LDA predicts that the C(N) defect in RbVN2 (Fd-3m) (1/16 substitution) (remark: doubtful: it includes the strain energy of another functional's geometry) has a substitution energy of 3.99 eV. r2SCAN+D3(BJ) predicts that a KScO2(11-20) slab (P63/mmc) (8.0 Å thin film) has a surface energy of 1.36 J m-2. r2SCAN gives a V4AuSiC2(11-20) slab (P-6m2) (7.3 Å thin film) a work function φ of 4.14 eV. HSE06 predicts that the Ag(Cu) defect (site 2 of 5) in SrZrCu10 (Pmmm) (1/20 substitution) has a substitution energy of -0.07 eV. BEEF-vdW gives the Co(Cu) defect (next to 8 In and 2 Ni) in NiAgCu2In8 (C222) (1/6 substitution) a N(E) within ~0.4 eV of EF of 0.424 states/eV per atom. PBEsol+DMFT gives the neutral He(i) defect in Ta4NiAl (P4/mcc) (24-atom supercell) a largest screened d-shell local moment in the paramagnetic phase of 0.050 Bohr magnetons and a maximum equal-time d-shell moment of 1.090 Bohr magnetons. PBEsol gives Hf substituting for Zr (7-fold site) in Zr5Sb4 (P63/mcm) (10% Hf) a N(E) within ~0.4 eV of EF of 0.587 states/eV per atom. HSE06+D3(BJ) predicts that the neutral V(Se) defect (site 2 of 6) in HfZr3Se6Te2 (P3m1) (supercell size: 36 atoms, reference: pure elements) (remark: doubtful: it includes the strain energy of another functional's geometry) has a formation energy of 4.59 eV. r2SCAN predicts that Pd2CoCuIn8 (I4/mmm) has a heat of formation of -0.24 eV atom⁻¹. MACE-MPA-0 (machine-learned potential) gives Cr2MoVN4 (P-6m2) a K0 of 308 GPa. MS-PBEl gives MoGaO4 (I41md) a total magnetic moment per atom of 0.17 μB/atom. rVV10 gives CuZrBr6 (C2) a largest local magnetic moment (spin contribution) of 0.416 Bohr magnetons. PET-OMat-S (machine-learned potential) gives a PdNi3(11-20) slab (R-3m) (3.9 Å thin film) a surface energy of 1.96 J m-2. r2SCAN predicts that the Ge(W) defect in ω-WB2 (1/16 substitution) has a unit-cell edge length a of 3.007 Å, a c of 14.08 Å, an average nearest-neighbor distance at the 10-coordinate dopant site of 2.448 Å and a change in average atomic volume of 0.637 %. HSE06 gives the Sb(S) defect (next to 3 Cd and 1 Hg) in Cd5HgS2Se4 (P3) (x_Sb = 8.33%) a computed widest band gap in the vicinity of the Fermi level of 0.979 eV and a computed HOMO-LUMO energy gap ΔEHL of 0.000 eV. HSE06 gives the Te(Se) defect in Sc5SeS4 (R-3m) (1/4 substitution) a N(E) within ~0.4 eV of EF of 0.429 states/eV per atom. r2SCAN gives a RaAgSF(1 0 0) slab (P4/nmm) (4.3 Å thin film) a valence band maximum below the vacuum level of 4.01 eV. HSE06 predicts that the Ti(Zn) defect in ZnTe (P6422) (1/12 substitution) has a computed widest band gap in the vicinity of the Fermi level of 1.246 eV, a computed HOMO-LUMO energy gap ΔEHL of 1.246 eV, a net spin magnetisation per cell of 2 Bohr magnetons and a largest local magnetic moment (spin contribution) of 1.582 Bohr magnetons. Experiment gives undoped ZnTe (F-43m) a band gap of 2.26 eV (bulk). LDA gives a SnSi4C(1 0 0) slab (Imm2) (5.4 Å thin film) a N(E) within ~0.2 eV of EF of 0.380 states/eV per atom. PBEsol predicts that Ni5SbGe2S8 (P1) (close pair) (remark: doubtful: the cells may differ in a second way, such as a distortion that only some of them made, so their differences needn't come from the stated change) has a defect–defect interaction energy (negative if attractive) of -0.917 eV. HSE06 predicts that the Te(Se) defect in Rh2AgSe4 (I41/amd) (1/16 substitution) has a substitution energy of 0.08 eV. HSE03 predicts that the neutral V(Ir) defect (next to 11 Ir and 1 Mn) in MnIr8 (I4/mmm) (27-atom supercell) (remark: doubtful) has a net spin magnetisation per cell of 2.784 Bohr magnetons. LDA predicts that a sheet of CdCl2-type CdBr2 (2L) has an electron affinity (EA) of 4.57 eV. r2SCAN+D3(BJ) gives a sheet of Ni5SiSe2 (I4/mmm) (1 layer) an energy of cleavage of 0.64 J m-2.